We ran LAK with a full core hole on r²SCAN geometries on an O atom (neighbours Zn at 2.07 Å (which has 4 O), In at 2.11 Å (4 O), In at 2.12 Å (4 O), Zn at 2.23 Å (4 O); 2.32 Å from the defect) at an O vacancy (charge +2; the missing O was bonded to 3 In and 1 Zn; nearest metals In at 2.3 Å, In at 2.4 Å, In at 2.7 Å, Zn at 2.8 Å and Zn at 3.2 Å) in amorphous In-Zn oxide (In:Zn = 1:5) (1 eV broadening, energy scale calibrated to ZnO's measured peak) (remark: not checked against measurements; a learned potential made the glass) and found that its peak cross-section of the O K-edge absorption (1st of 4 peaks) is 0.88 Mb, its peak cross-section of the O K-edge absorption (2nd of 4 peaks) is 0.95 Mb, its peak cross-section of the O K-edge absorption (3rd of 4 peaks) is 0.42 Mb and its peak cross-section of the O K-edge absorption (4th of 4 peaks) is 0.40 Mb.

We ran r²SCAN with a full core hole on an O atom (of a hydroxyl; neighbours Ga at 1.84 Å (which has 4 O), Zn at 2.02 Å (5 O); H at 0.983 Å; 0.98 Å from the defect) at interstitial H (charge +1; as a hydroxyl; nearest metals Ga at 2.4 Å, Zn at 2.5 Å, In at 2.9 Å, Zn at 3.0 Å and Ga at 3.3 Å) in InGaZnO4 quenched into the amorphous state at 3 K ps⁻¹ (broadening of 1 eV, energy axis shifted so the ZnO peak matches experiment) (remark: not checked against measurements; a learned potential made the glass) and found that its peak cross-section of the O K-edge absorption (1st of 2 peaks) is 1.40 Mb and its peak cross-section of the O K-edge absorption (2nd of 2 peaks) is 0.52 Mb.

When an O atom (neighbours Ga at 1.80 Å (which has 4 O), Ga at 1.86 Å (5 O), In at 2.33 Å (6 O); 2.6 Å from the defect) at an O vacancy (charge 0; the missing O was bonded to 3 Ga; nearest metals Ga at 1.6 Å, Ga at 2.0 Å, Ga at 2.1 Å, In at 3.3 Å and Ga at 3.4 Å) in a-InGaO (In:Ga = 1:2) (broadening of 1 eV, energy axis shifted so the ZnO peak matches experiment) is calculated with r²SCAN with a full core hole (remark: not checked against measurements; a learned potential made the glass; includes a lasting rearrangement of the glass), the peak cross-section of the O K-edge absorption (1st of 2 peaks) is 0.88 Mb and the peak cross-section of the O K-edge absorption (2nd of 2 peaks) is 0.82 Mb.

When an O atom (neighbours Ga at 1.86 Å (which has 5 O), Ga at 1.89 Å (5 O), In at 2.11 Å (6 O)) in amorphous In-Ga oxide (In:Ga = 1:5) (defect-free, quenched sample 4, 1 eV broadening, energy scale calibrated to ZnO's measured peak) is calculated with r²SCAN with a full core hole (remark: not checked against measurements; a learned potential made the glass), the peak cross-section of the O K-edge absorption (1st of 3 peaks) is 1.21 Mb, the peak cross-section of the O K-edge absorption (2nd of 3 peaks) is 0.98 Mb and the peak cross-section of the O K-edge absorption (3rd of 3 peaks) is 0.38 Mb.

We ran r²SCAN with half a core hole on an O atom (neighbours In at 2.09 Å (which has 5 O), In at 2.14 Å (6 O), In at 2.18 Å (6 O), In at 2.31 Å (6 O)) in In-Ga-Zn oxide (amorphous, 3:1:1 metal atomic ratio) (undefected host, quenched structure no. 7, broadening width 1 eV, energies corrected to reproduce the experimental peak in ZnO) (remark: not checked against measurements; a learned potential made the glass) and found that its peak cross-section of the O K-edge absorption (1st of 2 peaks) is 1.17 Mb and its peak cross-section of the O K-edge absorption (2nd of 2 peaks) is 1.03 Mb.

When an O atom (of a hydroxyl; neighbours Zn at 2.06 Å (which has 4 O), In at 2.23 Å (6 O), In at 2.31 Å (6 O); H at 0.980 Å; 0.98 Å from the defect) at interstitial H (charge +1; as a hydroxyl; nearest metals In at 2.6 Å, Zn at 2.6 Å, In at 2.7 Å, In at 3.1 Å and In at 3.2 Å) in amorphous In-Zn oxide (In:Zn = 2:1) (1 eV broadening, energy scale calibrated to ZnO's measured peak) is calculated with r²SCAN with a full core hole (remark: not checked against measurements; a learned potential made the glass; includes a lasting rearrangement of the glass), the peak cross-section of the O K-edge absorption (the only peak) is 1.29 Mb.

When an O atom (neighbours Ga at 1.87 Å (which has 5 O), In at 2.19 Å (5 O), In at 2.19 Å (6 O)) in a-InGaO (In:Ga = 2:1) (undefected host, quenched structure no. 3, broadening width 1 eV, energies corrected to reproduce the experimental peak in ZnO) is calculated with r²SCAN with half a core hole (remark: not checked against measurements; a learned potential made the glass), the peak cross-section of the O K-edge absorption (1st of 3 peaks) is 1.03 Mb, the peak cross-section of the O K-edge absorption (2nd of 3 peaks) is 0.95 Mb and the peak cross-section of the O K-edge absorption (3rd of 3 peaks) is 0.98 Mb.

We ran LAK with a full core hole on r²SCAN geometries on an O atom (of a hydroxyl; neighbours Ga at 1.90 Å (which has 4 O), Ga at 1.93 Å (4 O); H at 1.000 Å; 1.0 Å from the defect) at interstitial H (charge +1; as a hydroxyl; nearest metals Ga at 2.4 Å, Zn at 2.5 Å, Ga at 2.5 Å, Ga at 2.6 Å and Zn at 3.3 Å) in a-GaZnO (Ga:Zn = 2:1) (broadening of 1 eV, energy axis shifted so the ZnO peak matches experiment) (remark: not checked against measurements; a learned potential made the glass) and found that its peak cross-section of the O K-edge absorption (1st of 2 peaks) is 1.16 Mb and its peak cross-section of the O K-edge absorption (2nd of 2 peaks) is 1.45 Mb.